Computed values

formula  case  theory  remark  overall reaction energy per atom removed [eV]
(100) surface of β-ZrF4  reaction Zr* + 4 F* + 2 PMe3(g) → Zr vacancy + ZrF4(PMe3)2(g) at a top Zr atom (originally bonded to 6 F), 1.54 nm² surface cell  RPBE//r2SCAN+rVV10  not checked against measurements  -0.01
fluorinated α-phase Al2O3(0001) with 10.2 F per square nanometre  reaction Al* + 3 F* + 2 HI(g) → Al vacancy + AlFI2(g) + 2 HF(g) at a top Al atom (originally bonded to 3 F and 3 O), rebuilt surface geometry, in-plane cell area 1.37 nm²  ωB97M-V//r2SCAN+rVV10  r2SCAN+rVV10 missed its lab check on which materials etch; the starting site has a lower form; the surface has many rebuilt forms, and lower ones may exist  5.23